Computed values

monoclinic HfO2 (P21/c), Ta on Hf's site next to Zr on Hf's site, charge 0, spin 1/2, about C1 symmetry, nucleus: Hf with 7 O at 2.05 to 2.25 Å, 4.04 Å from the atom with the most spin | HSE06 (remark: hardly checked against measurements for such a metal; the isotropic part lacks core polarization) | ¹⁷⁷Hf isotropic hyperfine parameter a_iso 6.32 MHz | axial part (A∥ − A_iso)/2 of the ¹⁷⁷Hf hyperfine tensor 0.54 MHz